First-principles data

Crystal	Symmetry	Case	Theory	Remark	Result
In2O3 in the amorphous phase	-	O atom (neighbours In at 2.10 Å (which has 4 O), In at 2.14 Å (6 O), In at 2.17 Å (5 O), In at 2.52 Å (6 O); 2.51 Å from the defect) at an O vacancy with one H 3.3 Å away (charge 0; as H on metal; the missing O was bonded to 3 In; the metals nearest to the vacant site are In at 1.6 Å, In at 2.1 Å, In at 2.4 Å, In at 3.1 Å and In at 3.8 Å)	LAK on r2SCAN geometries	a learned potential made the glass; this form is never the stable one in HSE06	s-orbital spin population in the atom's PAW sphere 0.007 electrons; p spin population ρ_p inside the atom's PAW sphere 0.060 electrons
outward P diffusion at Si-terminated C54 TiSi2(111)	-	a < b < c axes, 1.5 P atoms/nm² coverage, out of the favoured site at most 2.15 Å below the surface into the favoured surface site	rev-vdW-DF2	not checked against measurements; the clean surface is partly reconstructed; a host atom moved far off its site; metastable, as a structure with a displaced host atom lies over 1 eV lower; the saddle leads to a state with a displaced host atom	overall barrier height excluding zero-point energy 0.70 eV; ΔZPE‡ -0.01 eV
reaction Rh(C2H4)2(acac)* → Rh(C2H4)(acac)* + C2H4* on Rh(211) precovered with 7.9 O per nm²	-	1.78 nm² cell, acac: acetylacetonate	harmonic transition-state theory on rev-vdW-DF2	this method missed its lab check on clean surfaces' barriers; the surface itself rearranges; DFT didn't follow the whole path; may be too fast, as any rise to the separated fragments isn't counted	decadic logarithm of the forward rate coefficient in s⁻¹ at 200 °C 0.3; decadic logarithm of the forward rate coefficient in s⁻¹ at 300 °C 2.5; decadic logarithm of the forward rate coefficient in s⁻¹ at 400 °C 4.0
amorphous SiO2 with 4.1 F per nm²	-	etch step (*O)2SiF2 + CF4(g) → (*O)SiF3 + *OCF3 (CF4 breaking the Si-O back bond; once the site has reacted with 1 HF), at the Si that starts bonded to F at 1.56, F at 1.57, O at 1.60 and O at 1.60 Å, whose 1.60 Å bond breaks, 1.45 nm² cell	r2SCAN+rVV10	not checked against measurements; one patch of a glass that a learned potential made; one site of one small amorphous model; the surface is metastable, as it has a lower form	ΔE_ads prior to reaction (< 0 when bound) -0.32 eV; relative energy of the product (separated reactants = 0) -0.36 eV; reaction energy E_rxn of product formation at the best site located, referenced to infinitely separated reactants -0.54 eV
pristine Ru(0001) slab	-	band of the C-O stretch of O bonded to C and Ru (the lower in wavenumber of 2 such; one mode per cell) at the reacting site before the step W(CO)5* → W(CO)4* + CO* (earlier: W(CO)6 dissociates at its bond to CO), in-plane cell area of 1.0 nm²	rev-vdW-DF2	not checked against measurements	infrared band strength per cell for out-of-plane polarisation 2.4 km/mol
amorphous Ga-Zn oxide (Ga:Zn = 2:1)	-	Zn atom (bonded to 4 O; 3.93 Å from the defect) at interstitial H (charge +1; as a hydroxyl; nearest metals Ga at 2.4 Å, Zn at 2.4 Å, Ga at 2.6 Å, Ga at 3.1 Å and Ga at 3.3 Å)	LAK on r2SCAN geometries	such values missed their lab check; a learned potential made the glass	⁶⁷Zn NMR quadrupolar coupling parameter C_Q -25.5 MHz
w-aluminum nitride	-	B_{Al}–Ca_{Al} center, charge -1, atom: B with 3 N at 1.45 to 1.57 Å, part of the defect	HSE06 ΔSCF on r2SCAN geometries	such values missed their lab check, which had only other elements	B 1s XPS chemical shift vs. B on the Al site (q = 0) -0.76 eV
non-polar orthorhombic (Pbcn) HfO2	-	clamped to the polar phase's (101) plane at +3% biaxial strain, in its own lowest orientation	r2SCAN+rVV10	not checked against measurements	total energy difference with respect to the Pca2_1 ferroelectric film 0.1 meV per formula unit
gaseous Ir(Me-amd)2	-	name: bis(N,N'-dimethylacetamidinato)iridium	G0W0@ωB97X-D3(BJ)//ωB97X-D3(BJ)	not checked against measurements	ionisation energy of occupied level 13, counted from the highest, degenerate levels grouped 10.2 eV; ionisation energy of occupied level 14, counted from the highest, degenerate levels grouped 11.3 eV; ionisation energy of occupied level 15, counted from the highest, degenerate levels grouped 11.4 eV; ionisation energy of occupied level 16, counted from the highest, degenerate levels grouped 11.7 eV; ionisation energy of occupied level 17, counted from the highest, degenerate levels grouped 12.4 eV; ionisation energy of occupied level 18, counted from the highest, degenerate levels grouped 13.4 eV
reaction SiH4* → SiH3* + H* on Si-terminated PtSi(011) (axes b < a < c) precovered with 3.8 CH3 per nm²	-	in-plane cell area 1.58 nm²	RPBE//rev-vdW-DF2	the reactant is unbound in this method, so this means little	activation energy from the adsorbed reactant 0.76 eV
InAlP2	P-4m2	Pb on In's site	DFT (r2SCAN)	-	Q_Bader(Pb), q = +1 0.76 e; Q_Bader(Pb), q = 0 0.71 e; Q_Bader(Pb), q = -1 0.67 e
amorphous indium gallium zinc oxide with an atomic ratio of In:Ga:Zn = 2:1:3	-	O atom (of a hydroxyl; neighbours Zn at 1.94 Å (which has 5 O), Zn at 1.97 Å (5 O); H at 0.966 Å; 0.97 Å from the defect) at interstitial H (charge -1; as a hydroxyl; nearest metals Zn at 2.3 Å, Zn at 2.4 Å, Ga at 2.7 Å, Zn at 2.9 Å and Ga at 3.0 Å)	LAK ΔSCF on r2SCAN geometries	a learned potential made the glass; it may ionize in a larger cell; metals trap two of the electrons, and in HSE06 such forms are almost never as stable as charge +1; without the cell's charged background, about 0.2 eV higher per unit of positive charge	O 1s core-level shift (CLS) from the mean O binding energy in the pristine film 0.73 eV